Calculated properties

r2SCAN+rVV10 predicts that H-covered Co(0001) at a coverage of 9.5 H atoms/nm², starting from the clean surface (simulation cell with a 0.63 nm² cross-section parallel to the surface) (remark: from a provisional projection) has a mean ICOHP per H–Co bond for H adsorbed in an fcc hollow and coordinated to 3 Co of -1.43 eV and a mean ICOBI bond order of the H–Co bonds of an fcc-site H adatom bonded to 3 Co of 0.20.